* Eu<sub>3</sub>In [P6<sub>3</sub>/mmc]: r²SCAN+rVV10 density 7.32 g/cm3, E<sub>compound</sub> − E<sub>competing</sub> phases 13 meV per atom, E<sub>coh</sub> 2.82 eV/atom, DOS at the Fermi level 0.65 per eV per atom
* 1T-HfTe<sub>2</sub> [P-3m1], (0001) surface: rev-vdW-DF2 electron work function 4.96 eV
* Ni7RuO16 [P-3m1]: r²SCAN+U+rVV10 volume 9.9 Å^3/atom
* ZnAl<sub>2</sub>GeN<sub>4</sub> [Pmn2<sub>1</sub>]: a fit to the RPA's screening (on r²SCAN's bands) screening parameter 1.40 Å⁻¹
* TaCo4Be3 [P4/mmm]: r2SCAN density 9.21 g/cm3, E<sub>compound</sub> − E<sub>competing</sub> phases 9 meV per atom, E<sub>coh</sub> 4.98 eV/atom, DOS at the Fermi level 0.27 per eV per atom
* Hf<sub>3</sub>Te<sub>2</sub> [P-3m1]: optB86b-vdW volume 25.1 Å^3/atom
* MgGa<sub>2</sub>SiN<sub>4</sub> [Pmn2<sub>1</sub>], (110) surface: PBEsol specific surface energy 1.71 J/m2
* MgHf<sub>2</sub>Ni<sub>9</sub> [R-3m], (0001) surface: r2SCAN specific surface energy 2.06 J/m2
* TiNi<sub>7</sub> [P-6m2]: r2SCAN volume 11.0 Å^3/atom
* Cs<sub>6</sub>BaBr<sub>8</sub> [R-3], (10-11) surface: r²SCAN+rVV10 specific surface energy 0.23 J/m2
* BaLaCuTe3 [Pnma]: r2SCAN modulus of rigidity (G) 19 GPa, Young's modulus 47 GPa
* Ag16Zn8SnSi7O32 [P1]: r2SCAN net magnetization 0.00 μB/atom
* La<sub>3</sub>Tb [I4/mmm]: r2SCAN (remark: 4f levels left out) computed band gap 0.00 eV
* CrVMoO<sub>7</sub> [P-1]: r²SCAN+U enthalpy of formation -2.18 eV/atom
* HfZr3N4 [Pm-3m], (100) surface: r²SCAN+rVV10 specific surface energy 1.91 J/m2
* ZnAlPS [R3m]: r2SCAN density 3.22 g/cm3, E<sub>compound</sub> − E<sub>competing</sub> phases -10 meV per atom, E<sub>coh</sub> 3.72 eV/atom
* ZnSnAsP [I2<sub>1</sub>2<sub>1</sub>2<sub>1</sub>], (102) surface, slab: large: the study of adsorption in HSE06+D4 (starting from r²SCAN's structures) E<sub>ads</sub> of CO (HSE06+D4) -0.46 eV
* Sc2MgSi2 [P4/mbm]: r2SCAN net magnetization 0.00 μB/atom
* K<sub>3</sub>Nd(PO<sub>4</sub>)<sub>2</sub> [P2<sub>1</sub>/m]: r2SCAN modulus of rigidity (G) 27 GPa, Young's modulus 69 GPa
* Mn<sub>3</sub>Ru<sub>2</sub>Si<sub>3</sub> [P6<sub>3</sub>/mcm], (0001) surface: r2SCAN specific surface energy 1.55 J/m2
* ScIn<sub>3</sub>O<sub>6</sub> [Ia-3]: r2SCAN volume 12.8 Å^3/atom
* Sr<sub>2</sub>P<sub>2</sub>S<sub>6</sub> [P2<sub>1</sub>/c]: r2SCAN enthalpy of formation -1.33 eV/atom
* NaGdCoWO<sub>6</sub> [P2<sub>1</sub>]: HSE06 computed band gap 3.57 eV
* ScAl(BO3)2 [R-3]: r²SCAN+rVV10 volume 8.8 Å^3/atom